First-principles data

At the r2SCAN+rVV10 level, the short-circuited Al(111)/Pca2_1-HfO2(001)/Al(111) heterostructure (single-domain film of 8 cation layers, sharp interfaces, fcc Al electrodes strained to the film lattice, P relative to cubic fluorite) (remark: not checked against measurements; the electrode is strained by up to 7.3%) shows a fraction of the bulk out-of-plane polarization retained at the center of the film of 103 %.

According to RPBE on r2SCAN geometries, Ni diffusion by exchange with a vacancy in WSi2 [I4/mmm, no. 139] (substitutional on the W site, paired with V_W) (remark: not checked against measurements; may not be converged with the cell's size) has a solute–vacancy binding enthalpy at 0 K (positive when the pair is bound) of 0.28 eV.

At the B2GP-PLYP-D3(BJ)//ωB97X-D3(BJ) level, the gas-phase dissociation BH(NHMe)2 → BH(NHMe) + NHMe (remark: not checked against measurements) shows a D_0 of 5.19 eV.

According to r2SCAN meta-GGA, a silicon–oxygen divacancy (v_Si–v_O) in α-quartz SiO2 (spin magnetic moments of 0 and 1 μB in charge states +2 and +1, respectively, metastable in charge state +2) (remark: a lower electronic state was found; it has rearranged away from the named sites; one charge is never the lowest (negative U); an unsure charge correction; less sure for a partly filled level; one charge would lose its carrier to a band; from an extrapolated curve; such values missed their lab check) has an energy released on relaxing charge state +2 from the equilibrium geometry of charge state +1 to its own of 3.25 eV.

According to r2SCAN+rVV10, wurtzite Al0.75Sc0.25N with 4.17% Ca on the cation sublattice and 4.17% O on the anion sublattice (fully relaxed Al34Sc12Ca2N46O2 supercell, one special quasi-random structure) has a mean Z*_⊥(N), perpendicular to c of -2.71 e, a mean Born effective charge of nitrogen parallel to the c axis of -2.85 e, a mean Z*_⊥(O), perpendicular to c of -2.26 e and a mean Born effective charge of oxygen parallel to the c axis of -2.43 e.

At the LAK on r2SCAN geometries level, an O atom (bonded to 1 In and 2 Zn at 1.90 to 2.04 Å) in a-In-Zn-O (cation ratio In:Zn = 1:2) (melt-quench model no. 2, without defects) (remark: such values missed their lab check; a learned potential made the glass; the sign means little, as η is near 1) shows a ¹⁷O QCC (C_Q) of 4.48 MHz.

At the DFT (PBEsol) level, the band of the bend of OH bonded to two Al and Hf (the lower in wavenumber of 2 such; 2 modes per cell) at the reacting site before the step O-H* + O-HfCl3* → (O)2HfCl2* + HCl (earlier: HfCl4 binds at O-H and loses Cl as HCl) on hydroxylated α-Al2O3(0001) slab bearing 15.3 bridging OH per square nanometer of surface (1.4 nm² surface cell) (remark: not checked against measurements; rough, from few k-points) shows an IR band intensity per simulation cell (sum over both field directions parallel to the surface) of 730 km/mol.

At the r2SCAN+rVV10 level, one Cs atom on free-standing graphene with a six-atom hole (one ring) whose 6 rim atoms each carry one H (where it lands, in a periodic sheet of 72 atoms) shows an adatom-side work function of 2.20 eV.